DFT results

compound  symmetry  case  theory  remark  result
CdLa2  Cmcm, no. 63  -  HSEsol  -  calculated VBM–CBM gap 0.00 eV
NbW2Si6  C222, no. 21  -  HSE06  -  mean atomic volume 13.6 A^3/atom
Pd5Cu  P-62m, no. 189  -  mBEEF  doubtful  density of states within about 0.2 eV of the Fermi energy 1.811 states/eV per atom
BaScLiSSe2  Cmcm, no. 63  +2% (100) biaxial strain  GW (G0W0 from r²SCAN)  -  calculated VBM–CBM gap 2.65 eV